| compound | system | functional | remark | result |
|---|---|---|---|---|
| Si(CH3)2 adsorbed on the Co(0001) surface | - | rev-vdW-DF2 | - | shortest bond from adsorbate Si to surface Co 2.29 Å; C-H bond length within the adsorbate 1.10 Å; C-Si bond length within the adsorbate 1.90 Å |
| SiH2(NEt2)2 adsorbed on bare CoSi2(111), ending in a Si-Co-Si trilayer | molecular adsorption, coverage 0.91 nm⁻² | r2SCAN+rVV10 | partly dissociated, with a bond stretched by over 18%; at best metastable, as a reacted form is lower in r2SCAN+rVV10 | shortest bond from adsorbate Si to surface Co 2.33 Å; shortest bond from adsorbate N to surface Si 1.86 Å; largest change in Si-N bond length on adsorption 0.366 Å; largest change in C-N bond length on adsorption 0.032 Å; largest change in Si-H bond length on adsorption -0.011 Å |
| Co/Si-terminated CoSi(100) with adsorbed SiH4 | - | rev-vdW-DF2 | - | shortest bond from adsorbate Si to surface Co 2.22 Å; shortest bond from adsorbate Si to surface Si 2.54 Å; shortest bond from adsorbate H to surface Co 1.53 Å; shortest bond from adsorbate H to surface Si 1.77 Å; longest Si-H bond length within the adsorbate 1.79 Å |